Computed values

Calculations on the gas-phase DEA channel CH2CN + e⁻ → CN⁻ + CH2 (parent molecule: cyanomethyl radical) with B2GP-PLYP-D3(BJ)//ωB97X-D3(BJ) (remark: not checked against measurements) yield a thermodynamic threshold (T = 0 K) of 2.01 eV.